Computed values

gas-phase reaction Ru(PhEt)(dmbd) → Ru(dmbd) + PhEt, PhEt: ethylbenzene, dmbd: 2,3-dimethylbutadiene; PBE0-D3(BJ); shortest Ru-C distance to the leaving ligand in the reactant 2.193 Å; longest Ru-C distance to the leaving ligand in the reactant 2.216 Å; total Wiberg-Mayer bond order to the leaving ligand 1.84; Bader charge on the leaving ligand in the reactant -0.19 e; electronic dissociation energy to unrelaxed fragments 340 kJ/mol
the gas-phase reaction RuCp(allyl)(CO) → RuCp(CO) + allyl; PBE0-D3(BJ); shortest Ru-C distance to the leaving ligand in the reactant 2.112 Å; longest Ru-C distance to the leaving ligand in the reactant 2.192 Å; total Wiberg-Mayer bond order to the leaving ligand 1.42; Bader charge on the leaving ligand in the reactant -0.23 e; electronic dissociation energy to unrelaxed fragments 423 kJ/mol